Computed values

r2SCAN gives Sb2RuFeO6 (space group Cm) (-4.5% uniaxial strain along [100]) a net magnetization of 0.60 μB/atom.
HSE12s gives rhombohedral SrFeSb2O6 (space group R3) (at the lattice parameters of CaFeSb2O6) a net magnetization of 0.40 μB/atom.
r2SCAN predicts that orthorhombic Mn2IrCo2PdGa2 (space group Fmm2) has a net magnetization of 1.27 μB/atom.
PBEsol predicts that SrBiFeNbO6 (space group R3) (-1.5% biaxial strain in the (0001) plane) has a net magnetization of 0.40 μB/atom.
PBEsol predicts that ScCr2AlO6 (space group R3) (+0.8% uniaxial strain along [0001]) has a net magnetization of 0.60 μB/atom.
r2SCAN predicts that CdMn3Se2Te2 (space group R3m) (at 0.5 GPa) (remark: not the ground state) has a net magnetization of 1.87 μB/atom.
PBEsol gives hexagonal Co3Cu (space group P-6m2) (+0.8% (0001) biaxial strain) a net magnetization of 1.16 μB/atom.
rVV10 gives orthorhombic RuF2Br2 (space group Cmmm) (remark: not the ground state) a net magnetization of 0.40 μB/atom.
SOGGA gives trigonal Ba3SrFe2Se9 (space group P3m1) (at 1.5 GPa) (remark: not the ground state) a net magnetization of 0.01 μB/atom.
LDA gives tetragonal Mn4PtPd2Ni3 (space group P4mm) a net magnetization of 1.63 μB/atom.
SCAN+rVV10 predicts that orthorhombic Mn4IrPdNi2 (space group Cmmm) (at 10 GPa) has a net magnetization of 1.77 μB/atom.
PBEsol predicts that tetragonal Sc4FeCo (space group P4/mmm) has a net magnetization of 0.10 μB/atom.
LDA gives orthorhombic CoCu5Pd3 (space group Imm2) (at 10 GPa) a net magnetization of 0.22 μB/atom.
r2SCAN predicts that tetragonal CaRuO4 (space group I41/amd) ((001) biaxial strain, ε∥ = -3%, ε⊥ = 0) has a net magnetization of 0.00 μB/atom.
MS2 gives Fe2Mo (space group P63/mmc) (+1.5% biaxial strain in the (11-20) plane, other dimensions held) a net magnetization of 0.68 μB/atom.
LAK predicts that cubic CrRh3 (space group Pm-3m) (+2.4% uniaxial deformation along [111]) has a net magnetization of 0.44 μB/atom.